Simulation summary

compound  symmetry  system  method  remark  IP [eV]
Bi3SbSe2Te4  -  sheet  PBEsol  doubtful  5.26
ordered Cd0.5Zn0.5Te  I-42d  (1 1 0) facet, 6.7 Å thin film  PBEsol  -  5.25
HfTiCo2Sb2  R3m  (11-20) surface, 8.4 Å film  PBEsol  -  4.25
SrCdSnH2  P3m1  (11-20) facet, 14.2 Å thin film  HSE06  -  4.31